DFT results

hybrid DFT (HSE06) predicts that Mo₂Si₃C₅ (R3m, No. 160) (-1% isotropic strain within the (0001) plane) has a DOS within ~0.2 eV of E_F of 0.278 states/eV per atom, an energy relative to the unstrained structure of 3.398 meV atom⁻¹ and a mean in-plane stress σ_∥ (positive = tensile) of -4.853 GPa. DFT-PBEsol predicts that NiSn₄ (Fmmm, No. 69) has a computed band gap E_g of 0.0 eV. DFT (LDA) predicts that SnGeSi₂O₈ (P2/m, No. 10) has a m_h* (harmonic average over directions) of 1.283 m_e. HSE03 predicts that WRu₂Ni (P4/mmm, No. 123) has a lowest zone-center optical phonon frequency (negative if imaginary) of 105.5 1/cm. optB88-vdW gives PdPtNi₂GeSi (P4mm, No. 99) (remark: doubtful: it includes the strain energy of another functional's geometry) a ΔE_mix vs. P4mm Pt₂Ni₂GeSi and P4mm Pd₂Ni₂GeSi of -10.12 meV atom⁻¹. DFT (LDA) gives AgHg₂GaSe₃S (Cm, No. 8) a volume of 25 Å^3/atom. mBEEF gives CaAuCuSi₂ (F222, No. 22) a volume of 17 Å^3/atom. DFT-PBEsol predicts that InBiTa₂O₈ (P1̄, No. 2) (-0.8% isotropic strain within the (001) plane) has a volume of 13 Å^3/atom.